Formula  Case  Theory  Remark  E_des of the etch product [eV]
LaF3 (0001) surface  reaction La(DME)* + 3 F* → La vacancy + LaF3(DME)(g) (DME = 1,2-dimethoxyethane) at a top La atom (originally bonded to 9 F), 1.33 nm² cell  ωB97M-V//r2SCAN+rVV10  not checked against measurements  6.22